Calculated properties

r2SCAN+rVV10 shifted to the HSE06 gap gives Cl4 I2 Pd1 Tl2 [C2/m, No. 12] a refractive index at 589 nm in a direction 54° from the a axis of 1.74, an index of refraction at 589 nm for light polarized 14° from the c-axis of 2.62 and a n (E ∥ b, λ = 589 nm) of 2.62.

r2SCAN+rVV10 shifted to the HSE06 gap predicts that NH4NaPO3F·H2O [Pc] has a refractive index at 589 nm in a direction 5° from the a axis of 1.48, a n (E ∥ b, λ = 589 nm) of 1.48 and a refractive index at 589 nm nearly normal to the ab plane of 1.50.

r2SCAN+rVV10 shifted to the HSE06 gap predicts that Bi1 Cl6 Li1 Sn1 [P-31c, No. 163] has an index of refraction at 589 nm for light polarized perpendicular to the c-axis of 2.22 and a RI at 589 nm (along c) of 2.21.

r2SCAN+rVV10 shifted to the HSE06 gap predicts that Ac2 K3 La1 S6 [C2/m, No. 12] has an index of refraction at 589 nm for light polarized 35° from the c-axis of 2.10, a n (E ∥ b, λ = 589 nm) of 2.22 and a refractive index at 589 nm in a direction 49° from the a axis of 2.22.

r2SCAN shifted to the HSE06 gap predicts that O6 Pb1 Pu1 Sr2 [P2_1/c, No. 14] has a refractive index at 589 nm in a direction 16° from the a axis of 2.55, a n (E ∥ b, λ = 589 nm) of 2.63 and an index of refraction at 589 nm for light polarized 51° from the c-axis of 2.75.

r2SCAN+rVV10 shifted to the HSE06 gap predicts that C5H6AgN3O3 [P1] has a n(589 nm) nearly ⊥ bc of 1.62, a refractive index at 589 nm in a direction 54° from the b axis of 1.92 and an index of refraction at 589 nm for light polarized 35° from the c-axis of 2.01.

r2SCAN+U shifted to the HSE06 gap gives Cs2 F5 Mn1 [P4/mmm, No. 123] an index of refraction at 589 nm for light polarized perpendicular to the c-axis of 1.50 and a RI at 589 nm (along c) of 1.46.

r2SCAN+rVV10 shifted to the HSE06 gap gives C14H11ClN2O [P-1] a refractive index at 589 nm in a direction 31° from the b axis of 1.72, a refractive index at 589 nm in a direction 28° from the a axis of 1.90 and an index of refraction at 589 nm for light polarized 50° from the c-axis of 2.00.

r2SCAN shifted to the HSE06 gap predicts that Ba1 O8 P2 Pa1 [C2/c, No. 15] has a n(589 nm) nearly ⊥ bc of 1.74, an index of refraction at 589 nm for light polarized 9° from the c-axis of 1.76 and a n (E ∥ b, λ = 589 nm) of 1.77.

r2SCAN+U shifted to the HSE06 gap predicts that Sr3MnFeO7 [I4mm] has an index of refraction at 589 nm for light polarized perpendicular to the c-axis of 1.91 and a RI at 589 nm (along c) of 2.92.

r2SCAN+rVV10 shifted to the HSE06 gap gives Dy1 Nd2 Rb3 Se6 [C2/m, No. 12] a refractive index along c* at a wavelength of 589 nm of 2.31, a n (E ∥ b, λ = 589 nm) of 2.48 and a n (E ∥ a, λ = 589 nm) of 2.48.

r2SCAN shifted to the HSE06 gap predicts that RbSr2NbO5 [Immm] has a n (E ∥ a, λ = 589 nm) of 1.96, a n (E ∥ b, λ = 589 nm) of 1.96 and a RI at 589 nm (along c) of 2.04.